We ran r²SCAN on infinite-layer LaNiO2 ((001) in-plane biaxial strain of -0.8%) (remark: doubtful) and found that its total energy per atom referenced to zero strain is 1.809 meV atom⁻¹ and its mean biaxial stress (tension positive) is -3.005 GPa.
We ran PET-OMAD-S (machine-learned potential) on LiNbO3-type zinc metagermanate (-1% axial strain in the [11-20] direction) and found that its total energy per atom referenced to zero strain is 0.872 meV atom⁻¹ and its applied uniaxial stress (σ > 0 for tension) is -2.969 GPa.
When α-PbO2-type titania (+3.6% [001]/[100] shear strain) is calculated with GFN1-xTB (tight binding), the total energy per atom referenced to zero strain is 3.847 meV atom⁻¹ and the shear stress is 3.740 GPa.
When AlBN2 (P-4m2) (+2.25% shear strain between [100] and [001]) is calculated with GGA-PBEsol, the total energy per atom referenced to zero strain is 2.701 meV atom⁻¹ and the shear stress is 4.766 GPa.